β1-Cu3Al (Fm-3m), +1% uniaxial strain along [111] by MS1 → atomic volume 12 Å³ per atom